Computed values

- Ge6SnSe8, neutral Sn-on-Se antisite (Sn_Se) (next to 2 Ge and 1 Sn) in a sheet, supercell of 30 atoms: HISS CBM depth below vacuum 4.47 eV
- triclinic ordered AgGaSe0.75S1.25 (P1, triclinic): rev-vdW-DF2 (remark: doubtful: it includes the strain energy of another functional's geometry) E_form -0.50 eV per atom